At the DFT-PBE level, B₂C₃N₂ (P6̄) shows a calculated smallest direct gap of 2.35 eV.

At the hybrid DFT (HSE06) level, Cs34Sr7S24 (P1) shows a calculated smallest direct gap of 2.90 eV.